Simulation summary

According to PW91, the (101) surface of phi-AgIn2 (I4/mcm) (11.1 Å film) has a theoretical bandgap energy of 0.00 eV. In the lab, bulk AgIn2 (C16, I4/mcm) shows a band gap of 0 eV (a metal, no gap).